Simulation summary

compound; symmetry; theory; wavenumber of the lowest-lying optical phonon at the Brillouin zone centre (negative if imaginary) [1/cm]
Cd2SSe; #160; GGA-PBEsol; 27.68